{"formula": "zircon-type hafnium silicate", "case": "Sb_Hf, spin magnetic moments of 0 and 1 μB in charge states +1 and 0, respectively", "xc": "DD-r2SCAN", "remark": "one charge is never the lowest (negative U); such values missed their lab check", "reorganization energy in charge state +1, from the optimized geometry of charge state 0 [eV]": 1.39, "electron–phonon coupling strength (Huang–Rhys factor) in charge state +1, from the geometry of charge state 0": 23, "effective harmonic phonon energy of the q = +1 potential energy curve in the +1/0 configuration coordinate diagram [meV]": 54, "reorganization energy in charge state 0, from the optimized geometry of charge state +1 [eV]": 1.50, "electron–phonon coupling strength (Huang–Rhys factor) in charge state 0, from the geometry of charge state +1": 26, "effective harmonic phonon energy of the q = 0 potential energy curve in the +1/0 configuration coordinate diagram [meV]": 52}
{"formula": "hydroxylated α-cristobalite SiO2(101) (single silanols, 4.9 OH/nm²)", "case": "Si atom (in a molecule with no bond to the surface; bonded to H, 2 O and C) of intact adsorbed SiHMe(OEt)2, adsorbate coverage of 0.61 per nm²", "xc": "r2SCAN ΔSCF on r2SCAN+rVV10 geometries", "remark": "its lab check passed, but had no case like this", "Si 2p3/2 BE (vs. E_vac of the adsorbate-free surface, one-point calibration to experiment) [eV]": 107.56, "EB(Si 2p3/2) − EB(substrate Si 2p3/2) [eV]": -1.09, "initial-state contribution to the Si 2p3/2 core-level shift relative to the substrate peak [eV]": -0.97, "screening component of the substrate-referenced silicon 2p3/2 binding-energy shift [eV]": -0.12}
{"formula": "the aqueous cleavage of the Si-O bond of Si(OH)2-O in the ring Si(OH)2O(SiH2O)3 (a cluster model of SiO2) by H2PO4⁻", "case": "3 further explicit waters, etchant at 1 mol/L, an alternative to the lowest path found, associative path", "xc": "LC-ωPBE-D3(BJ)/SMD//B3LYP-D4", "remark": "this method missed its lab check", "Gibbs energy of activation at 25 °C taken as the largest increase from the reactants or any preceding minimum [kJ mol⁻¹]": 67.2}
{"formula": "amorphous indium-zinc oxide (1:3 In:Zn)", "case": "O atom (bonded to 1 In and 3 Zn; 3.44 Å from the defect) at interstitial H (charge -1; as a hydroxyl; nearest metals Zn at 2.3 Å, Zn at 2.5 Å, Zn at 2.7 Å, In at 2.7 Å and In at 2.7 Å)", "xc": "HSE06 on r2SCAN geometries", "remark": "such values missed their lab check; a learned potential made the glass; it may ionize in a larger cell; metals trap two of the electrons, and in HSE06 such forms are almost never as stable as charge +1", "¹⁷O quadrupolar coupling constant C_Q [MHz]": -1.49}
{"formula": "sapphire (aluminum oxide)", "case": "Cu_i–Ga_Al pair, charge 0, spin 1/2, about C3 symmetry, nucleus: Ga with 3 O at 1.91 to 1.92 Å and 1 Cu at 2.10 Å, part of the defect and with the most spin", "xc": "DD-PBE0 on HSE06 geometries", "remark": "this charge is never the stable one", "⁶⁹Ga quadrupole coupling constant [MHz]": -52.9, "net spin within the atom's Voronoi cell [electrons]": 0.345}
{"formula": "amorphous In-Ga-Zn oxide (In:Ga:Zn = 5:1:6)", "case": "In atom (bonded to 6 O; 3.97 Å from the defect) at an O vacancy holding one H (charge +1; as H on metal; the missing O was bonded to 2 In and 2 Zn; nearest metals In at 1.8 Å, In at 2.1 Å, Zn at 2.4 Å, Zn at 2.7 Å and Zn at 2.9 Å)", "xc": "LAK on r2SCAN geometries", "remark": "such values missed their lab check, which had only other elements; a learned potential made the glass; includes a lasting rearrangement of the glass", "¹¹⁵In nuclear quadrupole coupling constant (C_Q) [MHz]": -75}
{"formula": "slab of Si(110) whose top-layer atoms are each capped with one H", "case": "etch step (*Si)(*SiH)Si(OH)2 + H2O(g) + H2O(g) → (*Si)Si(OH)3 + *SiH2 + H2O(g) (H2O breaking the Si-Si chain bond, with a second H2O as the proton's relay; once the site has reacted with 1 H2O), 1.25 nm² surface cell", "xc": "r2SCAN+rVV10", "remark": "not checked against measurements", "E(slab with both reactants co-adsorbed) − E(slab) − ΣE(isolated molecules) [eV]": -1.02, "ΔE_rxn with reactants and products at infinite separation [eV]": -0.34, "reaction energy from separated reactants to adsorbed products [eV]": -0.51, "desorption energy of the gas-phase product [eV]": 0.16}
{"formula": "CHCCCHCHO* + O* → CHCCCHCO* + OH* step on the (100) surface of Ir", "xc": "optB88-vdW//rev-vdW-DF2", "remark": "not checked against measurements", "energy of reaction with all species adsorbed separately [eV]": -0.31}
{"formula": "monolayer BN on a polar monolayer of α-In2Se3-type Ga2Se3", "case": "√7×√7 on √3×√3 cells, rotated by 11°, the polar layer strained to fit, the polar layer's dipole away from BN, which lies on its sixfold side", "xc": "rev-vdW-DF2", "remark": "not checked against measurements; sensitive to the choice of valence shells", "interlayer BE [meV/Å^2]": 15.26, "interlayer gap Δz between the interfacial atomic planes [angstrom]": 3.430}
{"formula": "Nb self-diffusion along the Σ5 (310)[001] symmetric tilt grain boundary in bcc Nb", "xc": "DFT-PBEsol", "remark": "the same calculation in r2SCAN missed its lab check", "V_Nb migration barrier along [001] [eV]": 0.23, "V_Nb migration barrier along [1-30] [eV]": 0.23, "energy barrier for migration of niobium self-interstitials parallel to [001] [eV]": 0.02}
{"formula": "cubic rocksalt (B1) AlN with magnesium and tungsten substituting 12.5% and 4.17% of the cations, respectively", "case": "0 GPa, Al40Mg6W2N48 quasirandom supercell, single configuration", "xc": "HSE06 on r2SCAN+rVV10 geometries", "remark": "not checked against measurements", "valence-band-edge shift from the wurtzite phase, referenced to the anions [eV]": 0.18, "CBM offset from the wurtzite phase with alignment at the anions [eV]": -0.28}
{"formula": "gaseous GaMe(AsH3)", "case": "name: (arsine)(methyl)gallium", "xc": "binary-encounter-Bethe (BEB) theory on Hartree-Fock orbitals with an ωB97M-V threshold", "remark": "this method missed its lab check", "maximum total EI cross section [Å²]": 12.0}
{"formula": "reaction Rh(EtCp)(cod)* + O* → Rh(cyclo[C(CHCH3)CHCHCHCH])(cod)* + OH* on Rh(100)", "case": "cod: 1,5-cyclooctadiene", "xc": "harmonic transition-state theory on RPBE//rev-vdW-DF2", "remark": "an adsorbate's ring lies on the surface, and has nearly left its metal", "log10 of the reverse rate coefficient in s⁻¹ per surface site at 300 °C, for unit coverages of the reacting species": 0.2}
{"formula": "pristine (110) facet of rutile-phase SnO2", "case": "etch step *Sn + *OH + HCl(g) → *Sn-Cl + H2O(g) (HCl turning OH into H2O; once the site has reacted with 1 HCl), 1.29 nm² surface cell", "xc": "r2SCAN+rVV10", "remark": "not checked against measurements; no saddle was found; sensitive to the slab's thickness", "activation energy barrier with the start of the path taken as zero [eV]": 0.00}
{"formula": "monoclinic hafnia", "case": "Mg_Hf–C_O pair, charge 0, spin 1, on the O site with 3 Hf at a mean 2.08 Å, about C1 symmetry, nucleus: Hf with 6 O at 2.03 to 2.28 Å and 1 C at 2.47 Å, 2.47 Å from the atom with the most spin", "xc": "DFT-HSE06", "remark": "the ground state is unsure; the isotropic part lacks core polarization", "¹⁷⁷Hf isotropic hyperfine parameter a_iso [MHz]": 49.3, "axial part (A∥ − A_iso)/2 of the ¹⁷⁷Hf hyperfine tensor [MHz]": 4.76}
{"formula": "4H-silicon carbide", "sg": "P63mc", "case": "C_i–Sc_Si pair, 4H polytype, charge -2, spin 1/2, on the quasi-cubic site of Si, about Cs symmetry, nucleus: Si with 4 C at 1.86 to 1.89 Å, 4.41 Å from the atom with the most spin, mean of 2 alike", "xc": "r2SCAN on HSE06 geometries", "remark": "the isotropic part lacks core polarization", "isotropic HFCC of ²⁹Si [MHz]": -13.8, "anisotropic ²⁹Si hyperfine constant b (A∥ = a + 2b) [MHz]": -1.60}
{"formula": "amorphous indium gallium zinc oxide with an atomic ratio of In:Ga:Zn = 2:1:2", "case": "O atom (bonded to 3 In and 1 Zn; 2.56 Å from the defect) at interstitial H (charge -1; as H on metal; nearest metals Zn at 1.6 Å, In at 2.1 Å, In at 2.6 Å, In at 3.0 Å and In at 3.4 Å)", "xc": "LAK on r2SCAN geometries", "remark": "such values missed their lab check; a learned potential made the glass; usually not the lowest form at this charge", "¹⁷O quadrupolar coupling constant C_Q [MHz]": -2.91}
{"formula": "polar orthorhombic (Pca21) ZrO2 with Mg on 3.12% of the cation sites, compensating vacancies on 1.56% of the O sites and uncompensated vacancies on 1.56% of the O sites", "case": "stress-free, one quasi-random Zr31MgO62 cell, lowest unconstrained path found for polarization reversal in 32 formula units", "xc": "r2SCAN+rVV10", "transition-state cell volume normalised by the number of cation sites [Å3]": 33.78, "calculated electronic band gap (at the transition state) [eV]": 1.67}
{"formula": "IrAl", "sg": "Pm-3m", "case": "Mo diffusion via vacancies, occupying the Ir lattice site, associated with a missing Ir atom", "xc": "RPBE on r2SCAN geometries", "remark": "not checked against measurements; a structure wasn't relaxed in its final electronic state; an upper bound; activation energies built on it missed their lab check", "migration barrier in all three dimensions [eV]": 4.43, "energy of the highest solute–vacancy exchange transition state above the lowest-energy solute–vacancy pair [eV]": 4.26}
{"formula": "MoBr4 adsorbed on Mo(110) with an Si precoverage of 10.7 nm⁻²", "case": "surface cell area 1.12 nm²", "xc": "optB88-vdW//rev-vdW-DF2", "remark": "the same calculation in rev-vdW-DF2 missed its lab check on clean surfaces; an adsorbed state may be short-lived; it may split as it lands; the clean surface was searched harder than the layer", "adsorption energy difference from the bare surface (positive if weaker) [eV]": 3.78}
{"formula": "HF-induced splitting of SiH(GeH3)(OH)-GeH3 (SiGe model cluster) at its Si–Ge bond with H3O⁺ as co-reactant under aqueous conditions", "case": "3 extra explicit H2O, [preassociated etchant] = 1 M, associative mechanism", "xc": "LC-ωPBE-D3(BJ)/SMD//B3LYP-D4", "remark": "this method missed its lab check; ωB97M-V's barriers for Ge and SiGe are far above those from measured etch rates", "Gibbs energy of activation at 25 °C taken as the largest increase from the reactants or any preceding minimum [kJ mol⁻¹]": 110.3, "decadic logarithm of the Eyring–Polanyi rate per bond in s⁻¹ at 25 °C with the pre-formed etchant complex at 1 mol dm⁻³": -6.5}
{"formula": "amorphous gallium-zinc oxide (5:1 Ga:Zn)", "case": "O atom (bonded to 2 Ga at 1.80 to 1.82 Å), quenched sample no. 8, free of defects", "xc": "DFT-r2SCAN", "remark": "such values missed their lab check; a learned potential made the glass", "¹⁷O quadrupolar coupling constant C_Q [MHz]": 5.39, "EFG tensor asymmetry": 0.58}
{"formula": "diamond (Fd-3m) with Ge on 3.12% of the C sites (5.5×10²¹ cm⁻³)", "case": "periodic array of neutral dopants, at the undoped r2SCAN lattice, no spin-orbit coupling", "xc": "DFT-r2SCAN", "remark": "not checked against measurements", "energy of the lowest VBM-derived level in the doped crystal relative to the undoped VBM [eV]": -2.006, "spectral weight carried by the lowest component of the split valence band maximum [%]": 10, "doping-induced shift of the second-lowest sublevel of the split valence band edge [eV]": 0.345, "Bloch spectral weight of the second level of the split VBM in order of increasing energy [%]": 85}
{"formula": "extra tin atom in organosilicate glass (SiCOH) with one methyl group per three Si", "case": "charge state q = 0, lowest-energy site per supercell, averaged over supercells", "xc": "DFT-r2SCAN", "remark": "this method missed its lab check; the glass is a bond-switching model", "distance from Sn to its nearest neighbor [angstrom]": 1.77}
{"formula": "amorphous In-Ga-Zn oxide (In:Ga:Zn = 3:2:1)", "case": "O atom (neighbours Ga at 1.82 Å (which has 4 O), Zn at 1.95 Å (4 O), In at 2.10 Å (6 O); 3.83 Å from the defect) at an O vacancy holding one H (charge -1; as H on metal; the missing O was bonded to 1 In and 2 Ga; nearest metals Ga at 1.8 Å, In at 2.4 Å, Ga at 2.8 Å, In at 3.4 Å and Ga at 3.5 Å)", "xc": "LAK ΔSCF on r2SCAN geometries", "remark": "not checked against measurements; a learned potential made the glass; it may ionize in a larger cell; metals trap two of the electrons, and in HSE06 such forms are almost never as stable as charge +1; without the cell's charged background, about 0.2 eV higher per unit of positive charge", "O 1s core-level binding energy shift relative to the O average in the defect-free film [eV]": 0.08}
{"formula": "a regular Si-O bond near the interface of SiO2 on 4H-SiC(11-20)", "case": "0.2 Å into the 4H-SiC from interface 1, total charge 0, reaction: Si-O + H2 → Si-H + H-O", "xc": "DFT-r2SCAN", "remark": "one path at one site in one model; not checked against measurements", "barrier for the forward reaction [eV]": 3.24, "Ea,rev [eV]": 1.45, "energy of the final state relative to the initial state [eV]": 1.80}
{"formula": "reactant complex (RC) of the protolysis Ta(CH3)3Cl2(g) + HCOOH(g) → Ta(HCOO)(CH3)2Cl2(g) + CH4(g)", "case": "total electron spin 0", "xc": "ωB97X-D3(BJ)", "Ta–C distance (bond broken in the reaction) [angstrom]": 2.16, "Ta–C Mayer BO (bond cleaved in the reaction)": 1.10, "H–O distance (bond broken in the reaction) [angstrom]": 0.99, "H–O Mayer BO (bond cleaved in the reaction)": 0.89, "Ta–O distance (bond formed in the reaction) [angstrom]": 2.48, "Mayer bond order (MBO) of the Ta–O bond created during the reaction": 0.22}
{"formula": "clean Ta(110) surface", "case": "O atom (bonded to H and C, and to 2 Ta of the surface) of intact adsorbed EtOH, adsorbate coverage of 0.81 per nm²", "xc": "r2SCAN on r2SCAN+rVV10 geometries", "remark": "at best metastable, as a reacted form is lower", "Bader charge on O in the ground state [e]": -1.32, "q_Bader(O) with the core hole (hole charge included) [e]": -0.96, "adsorbate's uptake of Bader electrons in response to core ionisation (overstates the charge transfer)": 0.59}
{"formula": "Cu(111) clean surface", "case": "reaction AlMe* → Al* + Me* (further dissociation; following AlMe3 → AlMe2* + Me* and then AlMe2* → AlMe* + Me*; the grafted Al is bonded to three Cu of the surface), 0.88 nm² surface cell", "xc": "transition-state theory on RPBE//r2SCAN+rVV10", "remark": "not checked against measurements", "log10[k(100 °C)/s⁻¹]": -12.8, "log10[k(200 °C)/s⁻¹]": -7.5, "log10[k(300 °C)/s⁻¹]": -4.1, "log10[k(400 °C)/s⁻¹]": -1.6}
{"formula": "zinc-blende GaP", "sg": "F-43m", "case": "Si on Ga's site next to Zn on Ga's site, charge 0, Cs symmetry, local vibrational mode: the 2nd highest of 3", "xc": "DFT-r2SCAN", "kinetic energy distribution (KED) fraction for the Si atom in the defect": 0.54, "fraction of the mode's kinetic energy on a P atom 2.29 Å from the defect's Si atom (largest fraction among 3 such atoms)": 0.23, "fraction of the mode's kinetic energy on a P atom 2.29 Å from the defect's Si atom (2nd largest fraction among 3 such atoms)": 0.09, "3rd highest kinetic energy distribution (KED) fraction among the 3 phosphorus atoms 2.29 Å from the defect's silicon": 0.08, "squared amplitude of the normalized mass-weighted eigenvector on a P atom 2.26 Å from the defect Si": 0.02, "displacement angle θ relative to ⟨100⟩ (defect Si) [deg]": 23}
{"formula": "reaction SiF3(SiH2PH2) + H2O → SiF3(OH) + SiH3(PH2) in aqueous solution", "case": "undissociated species, c = 1 mol/L, pure H2O as implicit solvent only", "xc": "PBE0-D3(BJ)/SMD//B3LYP-D4", "remark": "checked against only a few measurements", "free-energy change ΔG from reactants to products at 25 °C [kJ mol⁻¹]": -100.6}
{"formula": "Si DB backed by three N atoms near the GaN(1-100)/Si3N4 interface", "case": "4.5 Å into the amorphous Si3N4 from interface 1, total charge 0, reaction: Si• + H2 → Si-H + H", "xc": "RPBE + transition-state theory with a kT/h prefactor", "remark": "one path at one site in one model; the released atom ends up bonded, not free; not checked against measurements", "log10 kf (kf in s⁻¹, ZPE-corrected) at 125 °C": 8.7, "log10 kf (kf in s⁻¹, ZPE-corrected) at 400 °C": 10.6}